DFT results

| formula | space group | system | functional | remark | pair association energy (negative favors association) [eV] |
|---|---|---|---|---|---|
| NbSi7N8O4 | P1 | two solute atoms near each other | DFT (r2SCAN) | doubtful: the cell isn't fully relaxed | -0.982 |
| AlZn5SeTe5 | Aem2 | middle impurity pair | PET-MAD-S 1.6+D3(BJ) (machine-learned potential) | - | 0.842 |
| ScTi7In2C4P2 | Cm | close pair | hybrid DFT (HSE06) | doubtful: it includes the strain energy of another functional's geometry | 0.233 |
| Mg2Cu4Si2S2SbTe5 | P1 | dopants far apart | hybrid DFT (HSE06) | doubtful: it includes the strain energy of another functional's geometry | -0.138 |
| Sc6Al2PO11 | P1 | close pair | MACE-MPA-0 (machine-learned potential) | - | -3.628 |
| LaY5Ta2O14 | P1 | close pair | r2SCAN+SOC | doubtful: it includes the strain energy of another functional's geometry | 0.633 |
| Li2Ni13Au5 | C2/m | middle impurity pair | DFT (r2SCAN) | doubtful | 0.141 |
| Ba3CaRu2O8Cl | P1 | dopants far apart | DFT (r2SCAN) | doubtful: the cells may be in different spin or electronic states, so their differences needn't come from the stated change | -2.147 |
| In6SnP4As2Sb | C2 | dopants far apart | BEEF-vdW | doubtful: it includes the strain energy of another functional's geometry | 0.051 |
| Fe11Ni2Co2Pt | P4/mmm | middle pair | hybrid DFT (HSE06) | doubtful: it includes the strain energy of another functional's geometry | 0.460 |
| Cu4Zn2Sn2SeS7 | P1 | two solute atoms near each other | PBEsol+D3(BJ) | doubtful: it includes the strain energy of another functional's geometry | -0.004 |
| Ti4CoRu5Ir2Al4 | I4mm | close pair | r2SCAN+SOC | doubtful: it includes the strain energy of another functional's geometry | 0.214 |
| Cd3Zn6Se3AsTe5 | Cm | middle impurity pair | PBEsol+D3(BJ) | doubtful: it includes the strain energy of another functional's geometry | -0.015 |
| La6Pd9Au3Si2Sb10 | P1 | middle impurity pair | DFT (PBEsol) | doubtful: the reference from which the result counts may be unsound | -0.191 |
| Zr6Ni2Si5Ge | P1 | dopants far apart | DFT (PBEsol) | doubtful: the reference from which the result counts may be unsound | -0.006 |
| BGe5N8 | P1 | dopants far apart | DFT (PBEsol) | doubtful: the reference from which the result counts may be unsound | -0.203 |